formula & space group & case & measured & functional & remark & result \\
\hline
Au-Ag compound AuAg & P-6m2, #187 & (11-20) slab, 4.4 Å film & - & PBEsol+D3(BJ) & doubtful: it includes the strain energy of another functional's geometry & surface energy σ 1.80 J/m2 \\
rutile tin dioxide & P42/mnm, #136 & substitutional phosphorus on the oxygen site, under +2% of biaxial strain in the (001) plane, 1 in 16 & - & GGA-PBEsol & - & M_tot per cell 0.983 μ_B; largest local magnetic moment (spin contribution) 0.330 μ_B \\
InGaS2 & P63mc & - & - & rVV10 & - & elastic constant C13 13.08 GPa; elastic constant C33 42.47 GPa; elastic constant C44 9.03 GPa; Poisson's ratio (Hill) 0.275 \\
AlB2-type NbB2 & P6/mmm & neutral Nb vacancy, 24-atom cell & - & AM05 & - & DOS within ~0.4 eV of EF 0.254 states/eV per atom \\
AlCu & R-3m & - & AlCu (C2/m): formation enthalpy -9.8 kcal/mol (298 K) & r²SCAN & doubtful: it includes the strain energy of another functional's geometry & ΔHf -0.12 eV per atom \\
vanadium rhodium cobalt germanide V2RhCoGe2 & Pmn21, #31 & (100) slab, 3.7 Å film & - & GGA-PBE & - & theoretical energy band gap 0.00 eV \\
TiSnS2Se2 & C2/m, #12 & - & - & PBE+D3(BJ) & - & ΔHf -0.77 eV per atom \\
L10 AuCu(110) surface & - & 12.1 Å film & - & GGA-PBEsol & - & E_vac − EF 5.01 eV \\
hafnium tantalum carbide HfTaC2 & R-3m, #166 & neutral carbon vacancy defect (next to 6 Hf), 32-atom cell & - & r²SCAN & - & DOS within ~0.4 eV of EF 0.258 states/eV per atom \\
Ag-In-Sn compound Ag6InSn & Pmm2, #25 & substitutional magnesium on the indium site, 1 in 4 & - & PET-OMAD-S (machine-learned potential) & - & ΔE_sub -0.77 eV \\
zinc silicon nitride (ZnSiN2) & R3m, #160 & (11-20) slab, 9.3 Å film & - & PET-OMat-S (machine-learned potential) & - & surface energy σ 0.99 J/m2 \\
hafnium zirconium silicide HfZrSi2 & P21/m, #11 & - & - & PET-MAD-S 1.6 (machine-learned potential) & - & ΔHf -0.92 eV per atom \\